Ti(NH)Br3(ads) → TiNBr3(ads) + H(ads) on TiN(100) with mixed N/Ti termination by r2SCAN+rVV10//rev-vdW-DF2 (remark: the same calculation in rev-vdW-DF2 missed its lab check) => intrinsic activation energy of the surface step, from the adsorbed reactant 1.58 eV
AlN (P63mc), ordered alloy with Ga on 1 of 4 Al sites, wurtzite structure, neutral Al3GaN4 cell of symmetry P3m1, Ga fills whole (0001) planes, in tension along [0001], other stresses relaxed by DFT-PBEsol => true tensile stress at 15% strain 38.9 GPa, true tensile stress at 17.5% strain 38.2 GPa, true tensile stress at 20% strain 31.3 GPa